Computed values

crystal & system & theory & remark & electron affinity (from the bulk band edge, mean of both faces) [eV] \\
\hline
slab model of the monoclinic ZrO₂ (-101) surface (P21/c, free-standing, 8 cation layers) & 4 H₂O adsorbed on each surface per 35 Å² cell & r2SCAN+rVV10 & not checked against measurements; some molecules are loosely bound and turn easily; sensitive to the arrangement of H; the k-mesh can miss a band edge & 2.11 \\
a free-standing (001) film of 6 cation layers cut from tetragonal (P42/nmc) Hf0.5Zr0.5O2 & indexed on a 3.6 × 3.6 × 5.2 Å cell, Hf and Zr in alternate planes, at +1.5% biaxial strain, bare, held to its symmetry & one-shot HSE06 on r2SCAN+rVV10 orbitals and geometries & not checked against measurements; keeps its phase only while its symmetry is held; the k-mesh can miss a band edge & 3.00 \\
isolated slab of 4 cation layers cleaved from bulk rutile TiO₂ (P42/mnm) along the (110) plane & 2 × (NH in place of O) per 38 Å² on each face, 2×1 supercell & r2SCAN+rVV10 & not checked against measurements; sensitive to the arrangement of H; the k-mesh can miss a band edge & 3.65 \\
unsupported 5-cation-layer HfO₂ (101) slab cleaved from the tetragonal P42/nmc phase & surface cell repeated 2 by 1, nothing adsorbed, indexed using cell edges of 3.6, 3.6 and 5.2 Å & one-shot HSE06 on r2SCAN+rVV10 orbitals and geometries & not checked against measurements; the k-mesh can miss a band edge & 2.04 \\
freestanding corundum-type Ga₂O₃ (α phase, R-3c) nanosheet with (0001) faces and a thickness of 6 cation layers & HF adsorbed on both surfaces at 1 per 22 Å² each, indexed to lattice parameters 5.0, 5.0 and 13.4 Å & r2SCAN+rVV10 & not checked against measurements; sensitive to the arrangement of H; the k-mesh can miss a band edge & 6.25 \\